Computed values

| formula | case | theory | remark | shortest adsorbate-surface H(ads)···Zn(surf) contact (non-bonded) [angstrom] | largest Co-C bond length change upon adsorption [angstrom] | maximum adsorption-induced C–C bond length change [angstrom] |
|---|---|---|---|---|---|---|
| CoCp2 adsorbed on hydroxylated wurtzite ZnO(10-10), with 3.0 terminal OH, 3.0 bridging OH and 3.0 H2O per nm² | molecular adsorbate, areal density 0.75 nm⁻² | r²SCAN+rVV10 | the gap nearly closes, so it's sensitive to the cell and method | 2.78 | -0.071 | 0.020 |